First-principles data

| Compound | System | Functional | Remark | log10 of the reactive sticking coefficient at 300 °C, neglecting site blocking by the layer |
|---|---|---|---|---|
| the reaction HCHO* → CH2* + O* on Mo(110) precovered with 1.1 PhMe per nm² | 1.75 nm² cell | harmonic transition-state theory on RPBE//rev-vdW-DF2 | any barrier to entering the layer is left out | 0.0 |
| Ru(CO)5* → Ru(CO)4* + CO* on Ru(0001) with 7.5 CO/nm² preadsorbed | surface cell area 1.59 nm² | harmonic transition-state theory on optB88-vdW//rev-vdW-DF2 | the same calculation in rev-vdW-DF2 missed its lab check on clean surfaces' barriers; the saddle has no imaginary mode on a rigid slab; may be too fast, as any rise to the separated fragments isn't counted | 0.0 |